Computed values

harmonic transition-state theory on r2SCAN+rVV10//rev-vdW-DF2 predicts that the reaction RuOF4* → RuOF3* + F* on Ru(0001) precovered with 9.8 O per nm² (1.02 nm² cell) (remark: the same calculation in rev-vdW-DF2 missed its lab check on clean surfaces' barriers; the barrier may be too high, as the path starts above the reactants' lowest state; the layer rearranges into a higher form than its reference, and a lower one may exist; the path may rise further; only an estimate, as no saddle converged; may be too fast, as any rise to the separated fragments isn't counted) has a decadic logarithm of the reactive sticking coefficient at 300 °C in the absence of blocking by the layer of 0.0. harmonic transition-state theory on RPBE//rev-vdW-DF2 predicts that Nb(CH₃)₃Cl₂(a) → Nb(CH₂)(CH₃)₂Cl₂(a) + H(a) on Si-terminated NbSi₂(10-12) predosed to a coverage of 7.8 Cl atoms/nm² (1.53 nm² cell) (remark: the layer has a lower arrangement that the search missed; the surface itself rearranges; the layer rearranges into a higher form than its reference, and a lower one may exist; may be too fast, as any rise to the separated fragments isn't counted) has a decadic logarithm of the reactive sticking coefficient at 300 °C in the absence of blocking by the layer of -48.9. harmonic transition-state theory on rev-vdW-DF2 predicts that the reaction CH3CH2I* → C2H5* + I* on Mo(110) precovered with 2.3 acac per nm² (1.75 nm² cell, acac: acetylacetonate) (remark: this method missed its lab check on clean surfaces' barriers; the layer has a lower arrangement that the search missed; any barrier to entering the layer is left out) has a decadic logarithm of the reactive sticking coefficient at 300 °C in the absence of blocking by the layer of -0.9. harmonic transition-state theory on r2SCAN+rVV10//rev-vdW-DF2 predicts that the reaction RuF5* → RuF4* + F* on Al-terminated RuAl(100) precovered with 4.7 C2H5 per nm² (1.07 nm² cell) (remark: the same calculation in rev-vdW-DF2 missed its lab check on clean surfaces' barriers; the layer rearranges into a higher form than its reference, and a lower one may exist; may be too fast, as any rise to the separated fragments isn't counted) has a decadic logarithm of the reactive sticking coefficient at 300 °C in the absence of blocking by the layer of 0.0. harmonic transition-state theory on r2SCAN+rVV10//rev-vdW-DF2 gives the reaction NiCp2* → Ni(Cp)* + (Cp)* on Ni/Si-terminated NiSi(111) precovered with 2.6 H per nm² (1.54 nm² cell) (remark: the same calculation in rev-vdW-DF2 missed its lab check on clean surfaces' barriers; any barrier to entering the layer is left out; DFT didn't follow the whole path; may be too fast, as any rise to the separated fragments isn't counted) a decadic logarithm of the reactive sticking coefficient at 300 °C in the absence of blocking by the layer of -6.0. harmonic transition-state theory on rev-vdW-DF2 predicts that the reaction Al(CH3)2Cl* → Al(CH3)2* + Cl* on Al-terminated γ-TiAl(110) precovered with 7.3 Br per nm² (1.37 nm² cell) (remark: this method missed its lab check on clean surfaces' barriers; the layer has a lower arrangement that the search missed; the surface itself rearranges; may include a further rebuilding of the surface; any barrier to entering the layer is left out; may be too fast, as any rise to the separated fragments isn't counted) has a decadic logarithm of the reactive sticking coefficient at 300 °C in the absence of blocking by the layer of -0.5. harmonic transition-state theory on RPBE//rev-vdW-DF2 predicts that the surface reaction Al(CH₃)₂Cl* → Al(CH₃)₂* + Cl* over NiAl(110) (Al/Ni termination) at a Me-amd coverage of 3.0 per nm² (1.64 nm² cell, Me-amd: N,N'-dimethylacetamidinate) (remark: may be too fast, as any rise to the separated fragments isn't counted) has a decadic logarithm of the reactive sticking coefficient at 300 °C in the absence of blocking by the layer of -36.7. harmonic transition-state theory on r2SCAN+rVV10//rev-vdW-DF2 gives the reaction chd* → cyclo[CH2CHCHCHCHCH]* + H* on Rh(111) precovered with 11.9 H per nm² (1.01 nm² cell, chd: 1,3-cyclohexadiene) (remark: the same calculation in rev-vdW-DF2 missed its lab check on clean surfaces' barriers; any barrier to entering the layer is left out; the slab's lower magnetic state isn't used; may be too fast, as any rise to the separated fragments isn't counted) a decadic logarithm of the reactive sticking coefficient at 300 °C in the absence of blocking by the layer of 0.0. harmonic transition-state theory on RPBE//rev-vdW-DF2 gives the surface reaction BH₃_ads → BH₂_ads + H_ads on Ir(211) with 3.7 × 10¹⁴ cm⁻² of preadsorbed B (1.09 nm² cell) (remark: no saddle was found on the path) a log10 of the reaction probability per gas-surface collision at 300 °C of 0.0. harmonic transition-state theory on optB88-vdW//rev-vdW-DF2 gives the reaction SiI2* → SiI* + I* on Si-terminated hexagonal MoSi2(10-11) (remark: the same calculation in rev-vdW-DF2 missed its lab check on barriers) a log10 of the reaction probability per gas-surface collision at 300 °C of 0.0. harmonic transition-state theory on rev-vdW-DF2 predicts that the reaction SiH3N(CH3)2* → N(CH3)2* + SiH3* on Si-terminated MnP-type RhSi(011) (axes b < a < c) precovered with 3.8 PF3 per nm² (1.58 nm² cell) (remark: this method missed its lab check on clean surfaces' barriers; the barrier may be far too high, as the path may not begin at the reactant's lowest pose; only an estimate, as no saddle converged; may be too fast, as any rise to the separated fragments isn't counted) has a decadic logarithm of the reactive sticking coefficient at 300 °C in the absence of blocking by the layer of -2.4. harmonic transition-state theory on RPBE//rev-vdW-DF2 predicts that dissociation of adsorbed CH₃CHCH₂ into CH₂CHCH₂* and H* on Ni-terminated δ-Ni₂Si(100) (lattice parameters b < a < c) bearing 13.4 Si atoms per nm² (1.05 nm² cell) (remark: the barrier may be too high, as the path starts above the reactants' lowest state; the surface itself rearranges) has a log10 of the reaction probability per gas-surface collision at 300 °C of -7.3. harmonic transition-state theory on rev-vdW-DF2 predicts that the reaction WBr5* → WBr4* + Br* on Si-terminated tetragonal WSi2(112) precovered with 6.4 Cl per nm² (1.24 nm² cell) (remark: this method missed its lab check on clean surfaces' barriers; the layer has a lower arrangement that the search missed; the surface itself rearranges; the layer rearranges into a higher form than its reference, and a lower one may exist; may include a further rebuilding of the surface; any barrier to entering the layer is left out; may be too fast, as any rise to the separated fragments isn't counted) has a decadic logarithm of the reactive sticking coefficient at 300 °C in the absence of blocking by the layer of -1.6. harmonic transition-state theory on RPBE//rev-vdW-DF2 gives HCl* → Cl* + H* on Mo₃Si(110), Si termination, C precoverage 8.9 nm⁻² (1.35 nm² cell) (remark: the surface itself rearranges; may include a further rebuilding of the surface; any barrier to entering the layer is left out) a decadic logarithm of the reactive sticking coefficient at 300 °C in the absence of blocking by the layer of -5.7. harmonic transition-state theory on RPBE//rev-vdW-DF2 gives the reaction Al(CH3)2Cl* → Al(CH3)Cl* + CH3* on Al/Ir-terminated IrAl(110) precovered with 2.9 PF3 per nm² (1.02 nm² cell) (remark: the saddle has no imaginary mode on a rigid slab; may be too fast, as any rise to the separated fragments isn't counted) a decadic logarithm of the reactive sticking coefficient at 300 °C in the absence of blocking by the layer of -8.2. harmonic transition-state theory on rev-vdW-DF2 gives the dissociation of Si₃H₈* into SiH₃SiH₂* and SiH₃* on the Si-terminated TaSi₂(10-12) slab precovered by N(CH₃)₂ at 3.9 per nm² (1.53 nm² cell) (remark: this method missed its lab check on clean surfaces' barriers; the surface itself rearranges; the layer rearranges into a higher form than its reference, and a lower one may exist; only an estimate, as no saddle converged) a decadic logarithm of the reactive sticking coefficient at 300 °C in the absence of blocking by the layer of -12.3.